Simulation summary

Compound & Space group & Case & Theory & Remark & Result \\
\hline
La$_4$Zn$_3$Si$_5$ & P-6m2, hexagonal & substitutional Ag on the Zn site (AgZn) (site 1 of 2), 1 in 9 & r2SCAN & - & density of states N(E) averaged over approximately E$_F$ ± 0.4 eV 0.437 states/eV per atom \\
Ba2CuGa7 & C222 & Zn substituting for Ga (site 1 of 5), 1 in 21 & HSE06 & - & density of states N(E) averaged over approximately E$_F$ ± 0.4 eV 0.319 states/eV per atom \\
Pd$_2$InSb & P-6m2, hexagonal & substitutional Bi on the Sb site (BiSb), 1 in 8 & r2SCAN & - & density of states N(E) averaged over approximately E$_F$ ± 0.4 eV 0.464 states/eV per atom \\
Nb$_4$AlC$_2$ & Cmcm, orthorhombic & substitutional Sn on the Al site (SnAl), 1 in 4 & HISS & - & density of states N(E) averaged over approximately E$_F$ ± 0.4 eV 0.317 states/eV per atom \\
Li2ScMnS4 & P2/m & Cd substituting for Sc, 1 in 4 & r2SCAN+rVV10 & - & density of states N(E) averaged over approximately E$_F$ ± 0.4 eV 0.189 states/eV per atom; spin polarization near E$_F$ 96.56 %; total spin magnetic moment of the cell 15 Bohr magnetons; maximum local spin moment 3.775 Bohr magnetons \\
Ba3Ta2TiO9 & P-3m1 & neutral Ti-on-Ta antisite, 45-atom cell & r2SCAN & - & density of states N(E) averaged over approximately E$_F$ ± 0.4 eV 0.251 states/eV per atom \\
ZrTiTeSe$_2$S & P2/m, monoclinic & - & r2SCAN+D3(BJ) & - & density of states N(E) averaged over approximately E$_F$ ± 0.4 eV 0.261 states/eV per atom; E$_{mix}$ (ref. ZrTiSe$_2$S$_2$ and ZrTiTe$_2$Se$_2$, both P2/m) 10.85 meV/atom \\
Ta$_2$CSb$_2$ & R-3m, rhombohedral & substitutional Nb on the Ta site (NbTa), 1 in 14 & rVV10 & - & density of states N(E) averaged over approximately E$_F$ ± 0.4 eV 0.478 states/eV per atom \\
WMo$_2$C$_3$ & P-62m, hexagonal & neutral antisite Mo on the W sublattice (MoW), 36-atom cell & r2SCAN & - & density of states N(E) averaged over approximately E$_F$ ± 0.4 eV 0.197 states/eV per atom \\
Ca$_2$CoNiN$_2$ & Pmmm, orthorhombic & neutral interstitial He atom (He$_\text{i}$), 24-atom cell & r2SCAN & doubtful: the cells may be in different spin or electronic states, so their differences needn't come from the stated change & density of states N(E) averaged over approximately E$_F$ ± 0.4 eV 0.456 states/eV per atom \\
A15 Nb$_3$Rh & - & substitutional W on the Nb site (WNb), 8.33% W & r2SCAN+SOC & - & density of states N(E) averaged over approximately E$_F$ ± 0.4 eV 0.855 states/eV per atom \\
V$_3$Se$_4$ & C2/m, monoclinic & - & MS-PBEl & - & density of states N(E) averaged over approximately E$_F$ ± 0.4 eV 0.658 states/eV per atom; spin polarization near E$_F$ 15.25 %; maximum local spin moment 1.931 Bohr magnetons \\